Calculated properties

tetragonal Na3Sr2YW4Re2O24 (I-4, tetragonal) | hybrid DFT (HSE06) | calculated VBM–CBM gap 4.5 eV
tetragonal Ir2MnSi (I4/mmm, tetragonal) | DFT (r2SCAN) | density 14.52 g/cc | energy relative to the most stable decomposition products 79 meV per atom | atomization energy per atom 6.08 eV/atom | total DOS at the Fermi energy 0.28 per eV per atom
monoclinic Nd2AlN3(0 1 0) slab (C2/c, monoclinic) | DFT (r2SCAN) | γ_surf 1.3 J/m²
hexagonal KLa2Te3 (P63/mmc, hexagonal) | DFT (PBEsol) | density 5.42 g/cc | energy relative to the most stable decomposition products 10 meV per atom | total DOS at the Fermi energy 0.35 per eV per atom
trigonal K2Ca7 (P-3m1, trigonal) | r2SCAN+rVV10 | sliding energy barrier 0.19 meV/Å² | interlayer slip barrier (harder-to-shear interface if there are two) 0.19 meV/Å²
hexagonal CoNiP(10-10) slab (P-62m, hexagonal), non-spin-polarized | DFT (r2SCAN) | workfunction 4.8 eV
orthorhombic LiBiO3 (Pnna, orthorhombic) | DD-r2SCANH with spin-orbit coupling | calculated VBM–CBM gap 3.0 eV; vs measured: LiBiO3 (Pccn): optical gap = 1.8 eV (diffuse reflectance)
RhAlSb (F-43m) | DFT (PBEsol) | shear modulus 33 GPa | elastic modulus 90 GPa
monoclinic ZrSnO3 (P21/c, monoclinic) | DFT (r2SCAN) | atomic volume 16 Å^3/atom
perovskite NdNiO3 (Pnma, orthorhombic) | DFT (r2SCAN) (remark: 4f moments left out) | maximum local magnetic moment 0.98 μ_B | saturation magnetic polarisation Js 0.21 T | absolute value of the spin polarization at EF 100 % | lowest energy among non-FM spin configurations, referenced to FM 18 meV per magnetic atom; vs measured: ordered moment = 2 μB (perovskite, for Nd, 0.2 K, large-moment Nd site)
tetragonal Sr3Cl2F4 (I4/mmm, tetragonal) | hybrid DFT (HSE06) | calculated smallest direct gap 7.55 eV
triclinic Tl7Sc9O24 (P-1, triclinic) | DFT (r2SCAN) | calculated VBM–CBM gap 1.7 eV
tetragonal Zr7AgGa2 (P4/mmm, tetragonal) | DFT (r2SCAN) | formation energy -0.3 eV/atom
monoclinic CdNiGe2O6 (C2/c, monoclinic) | DFT (r2SCAN) | formation energy -1.6 eV/atom
CuMnS2 (Pna21) | DFT (r2SCAN) | maximum local magnetic moment 3.91 μ_B | saturation magnetic polarisation Js 0.61 T | absolute value of the spin polarization at EF 100 % | lowest energy among non-FM spin configurations, referenced to FM 58 meV per magnetic atom
tetragonal Sc5MgCu4 (P4/m, tetragonal) | DFT (r2SCAN) | average formation energy E_f for a vacancy set 1.19 eV
orthorhombic Co2FeN3(0 1 0) slab (Imm2, orthorhombic) | DFT (r2SCAN) (remark: on (010), O next to Co, H to N) | r2SCAN H2O* dissociation barrier 0.44 eV | TS energy for H2O bond scission calculated with the r2SCAN meta-GGA -0.36 eV | final-state energy for H2O dissociation onto adjacent sites (r2SCAN) -0.47 eV
monoclinic Hf2ZrTi2Os5Ir5Al5(3 2 -1) slab (C2, monoclinic) | DFT (r2SCAN) (remark: may be polar) | γ_surf 2.7 J/m²
tetragonal GdZr6MoO16 (I422, tetragonal) | DFT (r2SCAN) (remark: the magnetic order is undecided) | maximum local magnetic moment 6.88 μ_B | saturation magnetic polarisation Js 0.34 T | lowest energy among non-FM spin configurations, referenced to FM -2 meV per magnetic atom
triclinic SrY6TcSi8O28 (P1, triclinic) | DFT (r2SCAN) | calculated VBM–CBM gap 2.2 eV
CsZr3InBi4 (P6/mmm) | r2SCAN+rVV10 | formation energy -0.3 eV/atom
triclinic VSbO5 (P-1, triclinic) | DFT (r2SCAN) | atomic volume 14 Å^3/atom
olivine-type NaLuSiO4 | DFT (r2SCAN) | density 5.43 g/cc | energy relative to the most stable decomposition products -39 meV per atom | atomization energy per atom 6.24 eV/atom
trigonal BaTiTeO6 (P-31c, trigonal) | DFT (r2SCAN) | atomic volume 15 Å^3/atom